Simulation summary

r2SCAN run on amorphous In-Ga oxide (In:Ga = 1:2), Ga atom (bonded to 4 O; 3.41 Å from the defect) at interstitial H (charge -1; as a hydroxyl; nearest metals Ga at 2.3 Å, Ga at 2.5 Å, In at 2.7 Å, Ga at 2.9 Å and In at 3.1 Å) (remark: not checked against measurements; a learned potential made the glass; metals trap two of the electrons, and in HSE06 such forms are almost never as stable as charge +1; without the cell's charged background, about 0.2 eV higher per unit of positive charge; with the core hole its sign may differ) finished: initial-state Ga 1s binding-energy shift (relative to its element's mean in the defect-free film) = 0.12 eV, initial-state Ga 1s binding-energy shift (relative to the same atom without the defect) = -0.14 eV